Computed values

hexagonal LiO in P63/mmc by DFT-PBEsol -> Hill shear modulus 53.77 GPa, modulus of elasticity (Hill average) 131.3 GPa, C11 174.0 GPa, C12 59.88 GPa, C13 15.22 GPa
Cd2BaSb2 in P-3m1, No. 164 by PET-OMAD-S (machine-learned potential) -> Hill shear modulus 12.95 GPa, modulus of elasticity (Hill average) 35.04 GPa, C11 72.18 GPa, C12 26.30 GPa, C13 27.00 GPa, C33 55.67 GPa
NiCuAl3 in P3m1 by EAM (force field) -> Hill shear modulus 10.75 GPa, modulus of elasticity (Hill average) 30.99 GPa, C11 104.9 GPa, C12 98.54 GPa, C13 64.29 GPa, C33 125.6 GPa
rock-salt MgS in Fm-3m, No. 225 by DFT-PBEsol -> Hill shear modulus 55.23 GPa, modulus of elasticity (Hill average) 134.4 GPa, C11 154.6 GPa, C12 41.56 GPa, C44 54.40 GPa